DFT results

TaZnAl4 [Pmmm] was studied in r²SCAN, where its colour CIELAB (L*) equals 84, its colour CIELAB (a*) equals -3, its colour CIELAB (b*) equals 0.00 and its colour CIELAB (C*) equals 3.